DFT results

We ran optB88-vdW//rev-vdW-DF2 on the reaction cyclo[C(CH2CH3)CH2CH2CHCH]* → EtCpH* + H* on Ru(0001) (EtCpH: 1-ethylcyclopentadiene) (remark: the same calculation in rev-vdW-DF2 missed its lab check) and found that its activation barrier relative to the adsorbed reactant is 0.47 eV. We ran RPBE//rev-vdW-DF2 on SiF* dissociation to F* and Si* on the Mo(111) surface and found that its activation barrier relative to the adsorbed reactant is 0.20 eV.